Computed values

At the r²SCAN level, NiPrZn₄ (space group P-6m2, hexagonal) (remark: 4f moments left out) shows a net magnetic moment μ of 0.00 μB per atom.

According to r²SCAN, Ca₂IrO₆Tl (space group C2/m, monoclinic) has a net magnetic moment μ of 0.00 μB per atom.

At the HSE06 level, GeSc₂Te₄ (space group C2/m, monoclinic) shows a net magnetic moment μ of 0.00 μB per atom.

According to optB86b-vdW, 1T-ZrS2 (space group P-3m1) has a net magnetic moment μ of 0.00 μB per atom.

At the r²SCAN level, OPb₃Zr₅ (space group P6₃/mcm, hexagonal) shows a net magnetic moment μ of 0.00 μB per atom.

At the r²SCAN level, Ag₂Mg₅ (space group Ibam, orthorhombic) shows a net magnetic moment μ of 0.00 μB per atom.

According to r²SCAN, CuSeY₂ (space group Cmcm, orthorhombic) has a net magnetic moment μ of 0.00 μB per atom.

According to r²SCAN+U+rVV10, BaCu₂O₂ (space group I4₁/amd, tetragonal) has a net magnetic moment μ of 0.00 μB per atom.

According to r²SCAN, Ca₂CuO₃ (space group Immm, orthorhombic) has a net magnetic moment μ of 0.00 μB per atom.

According to r²SCAN+rVV10, Sr3Nb2O8 (space group R-3m) has a net magnetic moment μ of 0.00 μB per atom.

At the r²SCAN level, CaSnSr (space group Pnma, orthorhombic) shows a net magnetic moment μ of 0.00 μB per atom.

According to r²SCAN, Pt₂SnY (space group P6₃/mmc, hexagonal) has a net magnetic moment μ of 0.00 μB per atom.